{"formula": "m-HfO2", "case": "interstitial Cu, net spin 1 μB at charge +2 and 0 μB at charge +1", "xc": "HISS", "remark": "such values missed their lab check", "vertical PL energy, conduction band electron captured by the defect at q = +2 [eV]": 2.01, "vertical photoionisation energy for electron release from charge state +1 [eV]": 5.64}